Computed values

Calculations on a Zn atom (with a share of the trapped electrons; neighbours O at 1.99, 2.00 and 2.04 Å; nearest metal Zn at 2.35 Å; 2.98 Å from the defect) at an O vacancy holding one H (charge -1; as H on metal; the missing O was bonded to 1 In, 2 Ga and 1 Zn; nearest metals Ga at 1.9 Å, Ga at 2.2 Å, In at 2.3 Å, Ga at 2.9 Å and Zn at 3.0 Å) in low-density amorphous InGaZnO₄ (4.75 g/cm³) with r²SCAN (remark: a learned potential made the glass; metals trap two of the electrons, and in HSE06 such forms are almost never as stable as charge +1) yield an excess s-electron population in the atomic sphere over that of the same atom in the absence of the defect of 0.07.